formula & symmetry & case & functional & remark & result \\
\hline
Ni$_3$Rh$_2$ (001) surface & No. 71 & film thickness 19.2 Å & SOGGA & doubtful & vacuum work function 4.76 eV \\
Be$_4$SbAsN$_6$ & No. 8 & - & PBEsol+D3(BJ) & - & effective mass of electrons 0.39 m_0 \\
LiTlHgTe2 & C2/m & (001) surface, 9.1 Å film & HISS & - & computed min. direct gap 2.275 eV \\
NbTaN$_2$ & No. 150 & arsenic replacing nitrogen (AsN) (next to 2 Nb and 3 Ta), 1/18 substitution & r²SCAN & - & a-axis lattice constant 5.288 Å; unit-cell edge length c 5.870 Å; average distance from the dopant site to its 5 nearest neighbors 2.387 Å; volume change per atom 3.888 % \\